formula; symmetry; system; method; peak figure of merit with holes at 900 K for the lattice scaled from 300 K
Ag2MgGeTe4; I-4; -; derived from AMSET without the carriers' screening of phonons (r²SCAN's bands fitted to HSE06's, with spin-orbit coupling), and from the phonons' Boltzmann equation (r²SCAN); 2.43
YCuTe2; P3m1; temperature: 300; derived from AMSET without the carriers' screening of phonons (r²SCAN's bands fitted to HSE06's, with spin-orbit coupling), and from the phonons' Boltzmann equation (r²SCAN); 0.81
Ag2InGaTe2Se2; Pc; -; derived from AMSET without the carriers' screening of phonons (r²SCAN's bands fitted to HSE06's, with spin-orbit coupling), and from the phonons' Boltzmann equation (r²SCAN); 1.61
CuAuGa2Te4; Pc; temperature: 900, bands: hse06, carriers: holes, doping: 19; derived from AMSET without the carriers' screening of phonons (r²SCAN's bands fitted to HSE06's, with spin-orbit coupling), and from the phonons' Boltzmann equation (r²SCAN); 2.36
LiTiCoSi; F-43m; temperature: 300; derived from AMSET without the carriers' screening of phonons (r²SCAN's bands fitted to HSE06's, with spin-orbit coupling), and from the phonons' Boltzmann equation (r²SCAN); 0.61
SiC; R-3m; temperature: 300; derived from AMSET without the carriers' screening of phonons (r²SCAN's bands fitted to HSE06's, with spin-orbit coupling), and from the phonons' Boltzmann equation (r²SCAN); 0.35